DFT results

- Si30B8O72 model of borosilicate glass with four B for every 15 Si, reaction Si-O + HCl → Si-Cl + H-O of one molecule with one Si-O bond, at one 1.63 Å bond picked for a low product, with the attacked Si bonded to 4 O, and the leaving O to 1 B and 1 Si at an angle of 137° to the bond: PBE0-D3(BJ) on r2SCAN+rVV10 geometries (remark: the same calculation in r2SCAN+rVV10 missed its lab check on reaction energies; the glass is a bond-switching model) reaction energy (from the free gas and the empty glass, negative if favourable) -0.36 eV
- wurtzite AlN in P63mc, Ga on Al's site next to Zn on Al's site, charge +1, spin 1, about Cs symmetry, nucleus: Zn with 4 N at 1.92 to 2.15 Å, part of the defect, 2.15 Å from the atom with the most spin: PBEsol on HSE06 geometries (remark: the isotropic part lacks core polarization) isotropic ⁶⁷Zn hyperfine coupling a -21.1 MHz, axial ⁶⁷Zn hyperfine coupling b (A∥ = a + 2b) -1.44 MHz
- WZ Al0.86B0.14N (bulk), ordered alloy with zigzag chains of the rarer cation, stress-free: r2SCAN+rVV10 (remark: not checked against measurements) calculated band gap 5.15 eV
- Si(111), with one H on each top Si atom, etch step (*Si)Si(OH)3 + H(g) → *Si• + SiH(OH)3(g) (H• breaking the last Si-Si back bond), 1.15 nm² cell: HSE06-D3(BJ)//r2SCAN+rVV10 (remark: not checked against measurements) adsorption energy before reaction (negative if bound) -0.03 eV, reaction energy (from the separated reactants to the separated products) -0.80 eV, reaction energy (from the separated reactants to the adsorbed products, before desorption) -1.23 eV, desorption energy of the gaseous product 0.43 eV